Simulation summary

Within r2SCAN+rVV10, the reaction C2H5* → H* + C2H4(g) (β-hydride elimination; the group's β H atom goes to a surface Ge atom that is two bonds from its site) at the two atoms of one dimer (Ge-C2H5 and Ge-H) on clean Ge(001)-(2×1) apart from the reaction site (slab model with a 2.56 nm² lateral cell) is found to have a d(H–Ge) at the TS (bond formed) of 1.61 Å, a d(C–H) at the TS (bond cleaved) of 1.94 Å, a TS bond length of the shorter of the two Ge–C bonds that are cleaved of 2.31 Å, a TS bond length of the longer of the two Ge–C bonds that are cleaved of 3.22 Å and a lower bound on ν‡ (imaginary mode, absolute value) of 466 1/cm.